Simulation summary

Compound & Space group & System & measured & Theory & Result \\
\hline
BaGa$_{2}$Al$_{2}$ & I4/mmm & - & - & G0W0 from r²SCAN & G0W0 quasiparticle lifetime of electrons 2 eV above the Fermi level 12.5 fs; electron λ$_{inel}$ (2 eV, G₀W₀) 9.6 nm; electron λ$_{inel}$ (5 eV, G₀W₀) 1.9 nm; quasihole lifetime at 2 eV from one-shot GW 10.2 fs; inelastic scattering length of holes at 2 eV in the G0W0 approximation 5.1 nm \\
NiPtS$_{2}$Br$_{2}$ & R$\bar{3}$m & - & - & r²SCAN+rVV10 & MFP below which phonons contribute 50% of κ$_{lat}$ at 300 K (r²SCAN, BTE) 114.0 nm; τ$_{4ph}$⁻¹/τ$_{tot}$⁻¹ for heat-carrying modes (r2SCAN-BTE, T = 300 K) 8.7 % \\
LiH & F-43m & - & LiH (Fm-3m): density = 0.78 g/cm³ (288 to 293 K), cohesive energy = 112.1 kcal/mol & r²SCAN & mass per unit volume 0.66 g/cm³; energy relative to competing phases 52 meV/atom; cohesive energy (E$_{coh}$) 2.37 eV per atom \\
InS & Pnnm & - & - & perturbation theory (r²SCAN) & high-frequency dielectric constant used as input to AMSET 7.8 \\
NdScTe$_{6}$ & Pmmn & - & - & r²SCAN+rVV10 & shear modulus G 23 GPa; Young's modulus of elasticity 59 GPa \\
VO$_{2}$(R) & - & - & density = 4.65 g/cm³ (tetragonal, theoretical density); VO2 (monoclinic, P21/c): cohesive energy = 5.9241 eV per atom (0 K) & r²SCAN & mass per unit volume 4.72 g/cm³; energy relative to competing phases 14 meV/atom; cohesive energy (E$_{coh}$) 6.08 eV per atom; total DOS at the Fermi energy 0.43 per eV per atom \\
byströmite (MgSb$_{2}$O$_{6}$) & - & temperature: 300 & - & Boltzmann equation in r²SCAN & Tr(κ$_{L}$)/3 at 300 K from DFT (r2SCAN) and the Boltzmann transport equation 29.40 W/(m K); minimum over directions of the r2SCAN lattice thermal conductivity (LTC) at 300 K 27.6 W/(m K); anisotropy factor κ$_{lat}$(max)/κ$_{lat}$(min) at T = 300 K from the BTE with the r2SCAN meta-GGA 1.19; r2SCAN Boltzmann-equation mean phonon linewidth relative to frequency at 300 K 0.71 %; ratio of coherence conductivity κ$_{c}$ to total lattice thermal conductivity κ$_{L}$ at 300 K (BTE with the r2SCAN functional) 1.03 % \\
HfGeSi & Cmcm & - & - & r²SCAN+rVV10 & magnetic moment 0.00 μ_B/atom \\
Rb$_{3}$KTe$_{4}$ & Pbam & - & - & r²SCAN+rVV10 & atomic volume 38.0 Å3/atom \\
TiTaO$_{4}$ & Cmmm & double counting: following, bands: r2scan, kelvin: 600, wavelength: 5000 & - & r²SCAN+DMFT at 600 K with no U on the anions, paramagnetic & DMFT energy of the lowest plasmon for the most conductive or the average polarisation 1.64 eV \\
Li$_{3}$Hf$_{5}$Co$_{3}$Ni$_{2}$Ge$_{5}$ & C2 & temperature: 600, bands: hse06, doping: 21 & - & Boltzmann transport with scattering in proportion to the density of states (r²SCAN's bands fitted to HSE06's, with spin-orbit coupling) & thermoelectric power for 10²¹ electrons/cm³ at 600 K assuming a relaxation time inversely proportional to the density of states -86 uV/K; thermopower at 600 K for hole doping of 10²¹ cm⁻³ in the DOS scattering model 138 uV/K \\
TiWAs2 & P-6m2 & - & - & GGA-PBEsol & incompressibility 169 GPa \\